Computed values

formula  space group  method  largest atomic moment [μB]  magnetisation [T]  lead of parallel spins over the best other order [meV per magnetic atom]
beta-CeZnPO  -  r2SCAN  0.90  0.00  -4
Ra2VNF6  Cmmm, #65  r2SCAN+U  1.60  0.00  -350